First-principles data

Within rev-vdW-DF2//r2SCAN+rVV10, the reaction Co(CO)3(NO) → Co(CO)2(NO)* + CO (neutral ligand's displacement) on α-cristobalite SiO2(101) with 4.9 single silanols per nm² (1.63 nm² cell) (remark: not checked against measurements) is found to have an adsorption energy of the reactant before it reacts (negative values mean binding) of -0.39 eV, a net reaction energy including product desorption, from separated reactants to separated products of 0.91 eV, an energy change from separated reactants to products still adsorbed on the surface of 0.77 eV and an energy required to desorb the gaseous product of 0.14 eV.